Computed values

crystal & case & theory & remark & ¹¹⁵In nuclear quadrupole coupling constant (C_Q) [MHz] \\
\hline
amorphous InGaZnO4 & In atom (bonded to 5 O at 2.01 to 2.48 Å), defect-free, quenched sample 4 & HSE06 on r²SCAN geometries & such values missed their lab check, which had only other elements; a learned potential made the glass & 267 \\